| compound | space group | method | result |
|---|---|---|---|
| orthorhombic RuSrKO4 | Cmcm | r²SCAN | volume 14 Å³/atom |
| orthorhombic Cd3Tl2Se4 | Ibam | HSE06 | computed least direct gap 1.97 eV |